At the transition-state theory with Eckart tunneling on ωB97M-V//ωB97X-D3(BJ) level, the gas-phase reaction RuO4 + Si(OH)(NH2)3 → RuO3(OSi(NH2)3)(OH) (second reactant: a molecular model of a silanol on nitride; surface modeled: silicon nitride) (remark: not checked against measurements) shows a log10 P_rxn (per collision, T = 100 °C, high-pressure limit) of -21.8, a log10 P_rxn (per collision, T = 200 °C, high-pressure limit) of -18.4, a log10 P_rxn (per collision, T = 300 °C, high-pressure limit) of -16.2 and a log10 P_rxn (per collision, T = 400 °C, high-pressure limit) of -14.7.

According to rev-vdW-DF2, tricarbonyl(2,3-dimethylbutadiene)ruthenium adsorbed on bare Mo(110) (molecularly adsorbed at 0.89 per nm²) (remark: at best metastable, as a reacted form is lower in r2SCAN+rVV10) has a shortest bond length between an Ru atom of the adsorbate and an Mo atom of the surface of 2.75 angstrom.

According to r2SCAN+rVV10, the reaction [C6H6N]* + WCl5 → Cl* + [C6H6N]WCl4 at a full inhibitor layer of aniline (bound by aniline + OH* → C6H6N* + H2O; 4.5 per nm²), less one molecule per cell, on a-Al₂O₃ with a surface OH coverage of 7.2 per nm² (1.11 nm² surface unit cell) (remark: not checked against measurements; one patch of a glass that a learned potential made; the slab has a lower form) has an energy of the transition state with respect to the separated reactants of -0.16 eV, an energy barrier with respect to the adsorbed state of 0.52 eV and a reaction energy from the separated reactants to the separated products of -0.50 eV.

According to PBEsol + dilute-defect thermodynamics, a Ti_Al center in tetragonal TiAl₃ in I4/mmm (Al 2b site, D0_22 structure) (remark: not checked against measurements) has an effective E_f of the defect in stoichiometric material at low T of 1.25 eV.

According to r²SCAN, an O atom (bonded to 1 In, 1 Ga and 1 Zn at 1.80 to 2.13 Å) in a-InGaZnO₄ cooled at a rate of 270 × 10¹² K/s (defect-free quenched configuration #2) (remark: such values missed their lab check; a learned potential made the glass) has a C_Q (e²qQ/h) of ¹⁷O of 5.51 MHz and an asymmetry ηQ of the quadrupole coupling tensor of 0.58.

At the scalar-relativistic MP2 level, an isolated pair of neutral Fe and Ta atoms (lowest electronic state found, relative to the separate atoms) (remark: not checked against measurements; lacks spin-orbit coupling, which matters here; less sure, as one determinant describes the pair poorly; far from CCSD(T), as second order isn't enough) shows a pair potential V(r) at r = 1.6 Å of -4.948 eV and a pair potential V(r) at r = 1.8 Å of -4.525 eV.

According to r2SCAN ΔSCF on r2SCAN+rVV10 geometries, a C atom (bonded to 3 H and Si; one of 2 alike) of intact adsorbed SiMe2(NMe2)2 on clean monoclinic ZrO₂(-111) surface (adsorption density 0.75 nm⁻²) (remark: not checked against measurements) has a C 1s CLS (ref.: C bonded to 3 H and 1 Si in BDMADMS gas) of 0.01 eV, an initial-state C 1s CLS (ref.: C bonded to 3 H and Si in gas-phase BDMADMS) of 1.21 eV and a final-state contribution to the C 1s binding-energy shift relative to C bonded to 3 H and Si in gas-phase SiMe2(NMe2)2 of -1.20 eV.

According to r²SCAN, wurtzite GaN doped with 4.17% B on the cation sites (σ = 0, Ga₄₆B₂N₄₈ SQS (one configuration), lowest path found for P reversal of 48 f.u., no constraint on the path) (remark: not checked against measurements) has a ferroelectric switching barrier of 108.6 meV per formula unit.

At the ωB97M-V/C-PCM//B3LYP-D4 level, the wet-etch reaction in which aqueous F⁻ breaks the Si-Si bond of silicon modeled as a SiH₂(OH)-SiH₂OH cluster (1 M etchant, 3 more waters treated explicitly, associative channel) (remark: this method missed its lab check; in ωB97M-V/SMD it lies below a neighboring minimum, so is no barrier from that side) shows a ΔG(TS3, H transfer) vs. separated reactants at 25 °C of 42.2 kJ/mol.

At the optB86b-vdW on r2SCAN geometries level, vacancy-mediated manganese diffusion in cubic ZrN in Fm-3m (N-site species + V_N pair, chemical-potential range cut off by elemental precipitation or spontaneous vacancies, stability against other compounds not imposed) (remark: the same calculation in r2SCAN missed its lab check; diffusion in real samples may be far faster) shows a Q with thermal equilibrium vacancies (Zr-rich limit) of 2.44 eV and a Q with thermal equilibrium vacancies (N-rich limit) of 5.26 eV.

According to PBEsol on r2SCAN geometries, an additional aluminum atom in the amorphous ZrO₂ matrix (defect charge +3, ensemble average over cells) (remark: not checked against measurements; a learned potential made the glass; a lower path may be missing) has an Em (10 Å, from lowest-energy site) of 3.36 eV.

According to HSE06 ΔSCF on r2SCAN geometries, the (Sn_Si + Oᵢ) complex in quartz (SiO₂) in P3₂21 (charge 0, atom: Sn with 5 O at 1.92 to 2.39 Å, part of the defect) (remark: such values missed their lab check, which had only other elements) has a Sn 3d XPS chemical shift vs. Sn on the Si site (q = 0) of 0.06 eV.